HISS predicts that InGaPAs (P3m1) has an average volume per atom of 23.8 Å³ per atom. rVV10 predicts that ScAlSb₂S₆ (R3m) has a calculated bandgap of 1.01 eV. PBEsol0 predicts that roquesite (copper indium sulfide) (external pressure of 3 GPa) has a calculated Eg (direct) of 1.875 eV. When CuInS2 (tetragonal, I-42d) at ambient pressure is measured, the band gap is 1.5 eV (direct). DFT (r2SCAN) gives Y₂Si₃Ge (C222₁) an average nearest-neighbor distance around Ge (CN = 3) of 2.464 Å. PET-OMAD-S (machine-learned potential) gives WTi₄ (C2/m) (lattice fixed to that of WMo₄) a lowest ω_opt(Γ) (< 0 if imaginary) of 97.45 cm⁻¹. OFR2 predicts that Na₃LaO₃ (Pm3̄m) has an average volume per atom of 16.2 Å³ per atom. rVV10 gives ScCl₃ (scandium chloride) (R3̄) a max. Γ phonon freq. (computed cell) of 342.2 cm⁻¹. DFT (r2SCAN) gives Mg₂RuGa₃ (R3̄m) (-3% (0001) biaxial strain) a N(E) within ~0.2 eV of EF of 0.336 states/eV per atom, a total energy per atom referenced to zero strain of 18.78 meV/atom and an average in-plane stress (σxx + σyy)/2 (tensile > 0) of -6.526 GPa.